HSE06@PBE gives a sheet of Pt3SeS5 (strained +0.75% along both in-plane axes) (remark: doubtful) an ionization potential of 6.96 eV. GGA-PBEsol gives AuSbSSe (Amm2, No. 38) (under 2 GPa) a V/N of 20.7 Å3/atom. When BiSCl (Pnma) is measured, the band gap is 1.89 eV (SbSI type). HSE06@PBE predicts that demicheleite-(Cl) (BiSCl) has a calculated E_g (direct) of 2.506 eV. GGA-PBE predicts that TiAlCN (R3m, No. 160) has a formation enthalpy of -0.83 eV atom⁻¹. MACE-MPA-0 (machine-learned potential) gives Zr3N (R-3c, No. 167) an elastic stiffness c44 of 60.02 GPa. Experimentally, unstrained Pt2SrAs2 (CaBe2Ge2 type, P4/nmm) has a band gap of 0 eV (a metal, no gap). GGA-PBE predicts that CaBe2Ge2-type Pt2SrAs2 (under uniaxial strain of -0.75% in the [100] direction) has a calculated band gap of 0.00 eV. GGA-PBEsol predicts that AlInY2N4 (P2/m, No. 10) (remark: without LO-TO splitting) has a maximum zone-center phonon frequency (no LO-TO splitting) of 624 cm-1. PET-OMat-S (machine-learned potential) predicts that Pt5InPb (P4/mmm) has a minimum optical phonon frequency ω_min at the Γ point (imaginary modes negative) of 60.33 cm-1. r2SCAN+rVV10 predicts that FeSrCO2 (P4/mmm, No. 123) (under uniaxial strain of +0.75% in the [001] direction) has a net magnetic moment μ of 0.37 Bohr magnetons per atom. GGA-PBEsol predicts that WV (R-3m, No. 166) has an energy difference ΔE with respect to the Cmmm ordered configuration of 1.047 meV atom⁻¹. In experiments on BaTiO3 (P4mm), the electronic permittivity is 5.8 (from n squared). In experiments on BaTiO3 (perovskite, P4mm), the refractive index is 2.4. In experiments on BaTiO3 (phase not stated), the size of the birefringence is 0.061 (single crystal, at 546 nm, melt-grown, ferroelectric phase). GGA-PBE predicts that rhombohedral BaTiO3 (R3m) has a minimum optical phonon frequency ω_min at the Γ point (imaginary modes negative) of 157.3 cm-1, an average ε_∞ of 5.515, an orientationally averaged refractive index in the long-wavelength limit of 2.348 and an optical birefringence (extraordinary minus ordinary) of -0.146. GGA-PBEsol gives TlInV2O6 (R-3) (R-3 order with 100% unlike pairs) a V/N of 23.6 Å3/atom. HSE06@PBE gives a sheet of In2Zn2O5 an ionization potential of 9.39 eV. GGA-PBE gives HgCd2Mg2S5 (R3m, No. 160) a calculated band gap of 0.98 eV. GGA-PBE gives TlGaBi2 (P4/mmm) a density of states within about 0.2 eV of the Fermi energy of 0.601 states/eV per atom. vdW-DF-cx predicts that Al2NP (R3m, No. 160) (under biaxial strain of -2.4% in the (0001) plane) has a minimum optical phonon frequency ω_min at the Γ point (imaginary modes negative) of 143.1 cm-1.